Q: What does HSE06 give for cubic V2W (space group Fd-3m)?
A: The lowest zone-centre optic mode frequency (negative when imaginary) is 156.6 cm-1.

Task: estimate the PET-OMAD-S (machine-learned potential) result for monoclinic Pb5SnS2Te4 (space group Cm).
Answer: lowest zone-centre optic mode frequency (negative when imaginary) -25.56 cm-1